Simulation summary

Task: estimate the rev-vdW-DF2//r²SCAN+rVV10 result for the reaction Hf(NMe2)4 → C8H23HfN4* + H* (by C-H scission; Hf(NMe2)4 = tetrakis(dimethylamido)hafnium) at a full inhibitor layer of butanal (bound by butanal → C4H7O* + H*; 3.8 per nm²) on clean C54-TiSi$_2$(001) surface (1.57 nm² cell) (remark: not checked against measurements; a product has no bond to the surface, and might desorb; the inhibitors move aside, over an unknown barrier; the slab has a lower form).
Answer: reaction energy from the separated reactants to the adsorbed products 0.14 eV

Task: estimate the r²SCAN+rVV10 result for the reaction Cl* + H* → HCl(g) (recombinative desorption) at the two atoms of one dimer (Ge-Cl and Ge-H) on otherwise unpassivated Si(001)-(2×1) with Ge in the topmost layer (2.36 nm² cell) (remark: not checked against measurements).
Answer: reaction energy with products at infinite separation 1.96 eV, reaction energy with products still adsorbed 1.62 eV and desorption energy of the volatile product 0.34 eV

Task: estimate the r²SCAN+rVV10 result for the reaction MeSH → SMe* + H* (by S-H scission; MeSH = methanethiol) on a-HfO$_2$ slab with 6.7 surface OH per nm² (1.19 nm² cell) (remark: not checked against measurements; one patch of a glass that a learned potential made; other bonds change too).
Answer: reaction energy with the products still adsorbed and the surface annealed, referenced to the separated reactants -0.75 eV

Task: estimate the rev-vdW-DF2 result for the reaction SiH2Br* → SiHBr* + H* on Si-terminated TiSi(210) (axes b < c < a) (remark: not checked against measurements).
Answer: reaction energy with each species adsorbed separately 0.06 eV

Q: What does RPBE//rev-vdW-DF2 give for the reaction Ir(MeCp)(chd)* + O* → Ir(cyclo[C(CH2)CHCHCHCH])(chd)* + OH* on Ir(211) (chd: 1,3-cyclohexadiene) (remark: this method puts whole depositions too far uphill; a pose with a barely broken bond is lower)?
A: The reaction energy with each species adsorbed separately is -0.66 eV.

Q: What does optB88-vdW//rev-vdW-DF2 give for the Langmuir–Hinshelwood step acac(a) + HCOOH(a) → Hacac(a) + HCOO(a) over Mo(111) (Hacac: acetylacetone (enol), acac: acetylacetonate) (remark: not checked against measurements)?
A: The reaction energy with each species adsorbed separately is 0.00 eV.

Q: What does optB88-vdW//r²SCAN+rVV10 give for the reaction O-[C5H13O2Si]* + Ru(EtCp)(dmpd) → O-Ru(EtCp)* + [C5H13O2Si]dmpd (Ru(EtCp)(dmpd) = (2,4-dimethylpentadienyl)(ethylcyclopentadienyl)ruthenium) at a full inhibitor layer of trimethoxy(propyl)silane (bound by Si(nPr)(OMe)3 + H* → SiC5H13O2* + CH4O; 2.8 per nm²), less one molecule per cell, on a-SiO$_2$ slab with 4.1 surface OH per nm² (1.45 nm² cell) (remark: not checked against measurements; one patch of a glass that a learned potential made; the slab has a lower form)?
A: The reaction energy from the separated reactants to the adsorbed products is 1.65 eV.

Q: What does optB88-vdW//rev-vdW-DF2 give for Al(CH$_3$CH(CH$_2$)CH$_3$)(CH$_3$O)* → Al(CH$_3$O)* + CH$_3$CH(CH$_2$)CH$_3$* on the Al-terminated Al$_3$Ta(110) surface (remark: this method puts whole depositions too far uphill)?
A: The reaction energy with each species adsorbed separately is 0.87 eV.

Task: estimate the RPBE//r²SCAN+rVV10 result for the reaction H* + H* → H2(g) (recombinative desorption) at two neighbouring rebonded atoms at a step's foot (Si-H and Si-H) on otherwise uncovered (2×1) Si(001) with SB steps in the rebonded configuration (4.73 nm² cell) (remark: not checked against measurements; a structure isn't fully relaxed; its electronic state is in doubt; other bonds change too; the steps were kept buckled, though a level form with spins is lower in some methods).
Answer: reaction energy with products at infinite separation 1.86 eV

Q: What does rev-vdW-DF2 give for the reaction TiCpNCl* → TiCpN* + Cl* on N/Ti-terminated TiN(100) (remark: this method puts whole depositions too far uphill)?
A: The reaction energy with each species adsorbed separately is 0.93 eV.

Q: What does RPBE//rev-vdW-DF2 give for the reaction H2* + O* → OH* + H* on Ru/Si-terminated CsCl-type RuSi(110) (remark: not checked against measurements)?
A: The reaction energy with each species adsorbed separately is -0.36 eV.

Task: estimate the PBE0-D3(BJ) on r²SCAN+rVV10 geometries result for the reaction Si-N + H2O → Si-OH + H-N of one molecule with one Si-N bond in hydrogenated amorphous silicon carbonitride (a-SiCN:H, 21 at.% H, Si$_{46}$N$_{32}$C$_{26}$H$_{28}$ cell) (mean over 3 typical bonds) (remark: the same calculation in r2SCAN+rVV10 missed its lab check on reaction energies; the glass is a bond-switching model; this glass's gap and easiest reactions may be those of defects; many such bonds gave no path; at some sites the attacked bond doesn't fully break).
Answer: E(product) − E(empty glass) − E(free molecule) 0.89 eV

Q: What does rev-vdW-DF2 give for the reaction SiH2CH3* → SiHCH3* + H* on Si-terminated IrSi(011) (axes b < a < c) (remark: not checked against measurements)?
A: The reaction energy with each species adsorbed separately is -0.27 eV.

Q: What does RPBE//rev-vdW-DF2 give for *CCHCH$_2$CCCH$_2$CH$_2$CO → *CCHCHCCCH$_2$CH$_2$CO + *H over Ru(0001) (remark: not checked against measurements)?
A: The reaction energy with each species adsorbed separately is -0.09 eV.

Task: estimate the HSE06-D3(BJ)//r²SCAN+rVV10 result for the reaction C2H3O2* + H* → AcOH at a full inhibitor layer of acetic acid (bound by AcOH + OH* → C2H3O2* + H2O; 5.4 per nm²) on a-Al$_2$O$_3$ slab with 7.2 surface OH per nm² (1.11 nm² cell) (remark: r2SCAN+rVV10 missed its lab check on layers' densities and losses; one patch of a glass that a learned potential made; the slab has a lower form).
Answer: ΔE$_{rxn}$ (adsorbed products) 1.32 eV

Task: estimate the rev-vdW-DF2//r²SCAN+rVV10 result for the reaction MoCl5 → MoCl4* + Cl* at a full inhibitor layer of 1-hexyne (bound by BuCCH → C6H9* + ½ H2; 5.4 per nm²) on bare tungsten(110) (1.48 nm² cell) (remark: not checked against measurements).
Answer: reaction energy from the separated reactants to the adsorbed products 0.22 eV

Task: estimate the rev-vdW-DF2 result for the MoNI$_2$(a) + H(a) → MoNI(a) + HI(a) step on a β-Mo$_2$N(001) slab with both Mo and N in the terminating layer (remark: this method puts whole depositions too far uphill).
Answer: reaction energy with each species adsorbed separately 1.79 eV

Q: What does optB88-vdW//rev-vdW-DF2 give for BOC(CH$_3$)(CHC(CH$_3$)(O))_ad → acac_ad + B_ad on nickel (111) (acac: acetylacetonate) (remark: not checked against measurements)?
A: The reaction energy with each species adsorbed separately is 1.10 eV.

Task: estimate the r²SCAN on r²SCAN+rVV10 geometries result for the reaction P-O + NH3 → P-NH2 + H-O of one molecule with one P-O bond in B- and P-doped silica glass with B:P:Si = 3:2:14 (simulated as Si$_{28}$B$_6$P$_4$O$_{75}$) (at one 1.58 Å bond picked as typical, with the attacked P bonded to 4 O, and the leaving O to 1 B and 1 P at an angle of 140° to the bond) (remark: the same calculation in r2SCAN+rVV10 missed its lab check on reaction energies; the glass is a bond-switching model; other bonds change too).
Answer: E(product) − E(empty glass) − E(free molecule) 0.09 eV

Task: estimate the HSE06-D3(BJ)//r²SCAN+rVV10 with a ωB97M-V cluster correction result for the etch step (*Ge)GeF3 + HF(g) + HF(g) → *GeH + GeF4(g) + HF(g) (HF breaking the last Ge-Ge back bond, with a second HF as the proton's relay; once the site has reacted with 2 HF) on Ge(100)-(2×1), with one H on each dimer atom (1.28 nm² cell) (remark: not checked against measurements; may include the relief of strain in an etched pit; other bonds change too).
Answer: reaction energy from separated reactants to separated products 1.58 eV

Task: estimate the RPBE//rev-vdW-DF2 result for SiHF* → SiF* + H* on the Mo/Si-terminated (110) surface of tetragonal MoSi$_2$ (remark: not checked against measurements).
Answer: reaction energy with each species adsorbed separately 0.13 eV

Task: estimate the r²SCAN+rVV10//rev-vdW-DF2 result for the bond-breaking step that turns adsorbed CH$_2$CHCH$_2$ into adsorbed CH$_2$CHCH plus hydrogen adatom on Al/Co-terminated CoAl(110) (remark: not checked against measurements; the slab's lower magnetic state isn't used).
Answer: reaction energy with each species adsorbed separately -0.21 eV

Task: estimate the r²SCAN+rVV10//rev-vdW-DF2 result for loss of hydrogen to the surface, cyclo[C(CH$_2$CH$_3$)(SiH$_2$)CHCHCHCH]* → cyclo[C(CH$_2$CH$_3$)(SiH)CHCHCHCH]* + H*, on Ni-terminated δ-Ni$_2$Si(100) (axes b < a < c) (remark: not checked against measurements).
Answer: reaction energy with each species adsorbed separately 0.00 eV

Q: What does optB88-vdW//rev-vdW-DF2 give for the Ni(NO)* → Ni* + NO* step on silicon-terminated NiSi$_2$(111) (remark: this method puts whole depositions too far uphill; the surface itself rearranges)?
A: The reaction energy with each species adsorbed separately is -0.36 eV.